Calculated properties

GaSe (space group P6_3/mmc), +2% biaxial strain in the (11-20) plane by PBE => relative change in the (11-20) interplanar spacing -1.242 %